Computed values

| Formula | Space group | Functional | Remark | Energy of formation [eV/atom] | expt. |
|---|---|---|---|---|---|
| HfVTe4 | P2/m, #10 | PBE+D3(BJ) | - | -0.53 | - |
| ordered Mg0.5Zn0.5O | R-3m, #166 | DFT (r2SCAN) | - | -2.25 | - |
| α-Ti2O3 | - | r2SCAN+rVV10 | doubtful: it includes the strain energy of another functional's geometry | -3.26 | formation enthalpy = -1520.9 kJ/mol (β, 298 K) |
| rock salt InTe | - | revPBE | - | -0.30 | InTe (I4/mcm): formation enthalpy = -17.2 kcal/mol, or -0.373 eV/atom (298 K) |
| ordered CdS0.2Te0.8 | R3m, #160 | SCAN | doubtful: it includes the strain energy of another functional's geometry | -0.50 | - |
| CaHfO2F2 | R3m | SevenNet-0+D3(BJ) (machine-learned potential) | - | -3.65 | - |
| Sn3Se2S4 | P-1 | r2SCAN+D3(BJ)-ATM | doubtful: it includes the strain energy of another functional's geometry | -0.53 | - |
| Al4Sb3As | P-43m | rSCAN | doubtful: it includes the strain energy of another functional's geometry | -0.35 | - |